Calculated properties

Formula, Symmetry, Case, Method, Calculated E_g [eV]
Al2AsSb, Cm, -, PBE, 0.4
LaLuN₂, P4/mmm, "(110) face, d_slab = 5.0 Å", LDA, 0.1